Simulation summary

HSE06 hybrid DFT predicts that rhombohedral Ta₃ScS₆ (space group R32) has a volume of 19 Å³/atom. r2SCAN meta-GGA predicts that B1 LuN has a magnetic moment of 0.0 μB/atom. HSE06, with a core hole and no reference predicts that rhombohedral Hf₆Al₆Ga₆ScLa₆Ca₆SbO₄₈ (space group R-3) has a mean O 1s binding energy with a core hole in HSE06 of 528.79 eV. r2SCAN meta-GGA gives rhombohedral Ni₂SrGe (space group R-3m) a formation energy of -0.4 eV/atom. r2SCAN meta-GGA gives the (0001) surface of ZnGeTeO6 (space group P312) a surface energy of 0.6 J/m2. r2SCAN meta-GGA predicts that orthorhombic NiV₃B₅ (space group Cmcm) has a bulk modulus of 283 GPa. r2SCAN meta-GGA predicts that the cubic Na₃CN₅(3 2 1) surface (space group Pm-3m) (remark: may be polar) has a surface energy of 0.6 J/m2. HSE06 hybrid DFT gives tetragonal Al₂In₄AgLi₅Te₁₂ (space group I-4) a calculated band gap of 2.3 eV. HSEsol predicts that Re2GaAlSi2 (space group P4mm) has a formation energy of -0.6 eV/atom. HSE06 hybrid DFT predicts that ClF (space group I4mm) has a calculated band gap of 4.0 eV. PBEsol, with HSE06's band energies gives BeTe (space group P63mc) an acoustic phonons' share of the holes' resistance, to the nearest 5% of 20 %, a momentum relaxation time of holes of 160 fs, a hole mobility along c, where the crystal is tetragonal, trigonal or hexagonal of 360 cm²/(V s), a hole mobility from full matrix elements, along the best axis of 750 cm²/(V s), a size of the Seebeck coefficient with 10¹⁸ holes per cm³, by that model of 340 μV/K and a holes' density-of-states mass on HSE06's bands of 0.42 mₑ. r2SCAN meta-GGA gives BAs (space group P63mc) a density of 5.21 g/cm³, an energy above competing phases of 22 meV/atom and a cohesive energy of 4.63 eV/atom. As measured, BAs (zincblende, F-43m) has a density of 5.22 g/cm³ (300 K). r2SCAN+U, an upper bound predicts that orthorhombic VAlO₄ (space group Cmm2) has a depth of the polar well of 45.6 meV per atom and a barrier to reversing the polarisation of 45.6 meV per atom. r2SCAN meta-GGA gives the hexagonal Pd₅Ca(10-13) surface (space group P6/mmm) a surface energy of 1.5 J/m2. r2SCAN meta-GGA predicts that the tetragonal Ca₂ThGeMo₂O₁₂(0 0 1) surface (space group I4₁/a) has an ionization potential of 7.4 eV. r2SCAN meta-GGA predicts that NiPt7Si4 (space group P-42m) has a formation energy of -0.7 eV/atom.